Simulation summary

the third intermediate in the aqueous cleavage of the Si-B bond of SiF3-BH3⁻ (a cluster model of boron-doped silicon) by OH⁻ (3 further explicit waters, etchant at 1 mol/L, associative path; at this point: adduct) was studied in B3LYP-D4/C-PCM (remark: continuum solvation is poor at so high a charge), where its Si–B_LG distance (LG: leaving group) equals 2.265 Å, its internuclear separation R(Si–O) of the new bond equals 1.612 Å and its ∠(new bond, bond to LG) equals 127 degrees. the first transition state in the aqueous cleavage of the Si-B bond of SiF3-BH3⁻ (a cluster model of boron-doped silicon) by water (3 further explicit waters, in pure water, associative path; at this point: Si-O forms and 2 H transfers) was studied in B3LYP-D4/C-PCM, where its Si–B_LG distance (LG: leaving group) equals 2.008 Å, its abs(ν_imag) equals 370 cm⁻¹, its r(Si–O, forming) equals 1.834 Å and its ∠(incoming group···central atom–leaving group) equals 96 degrees.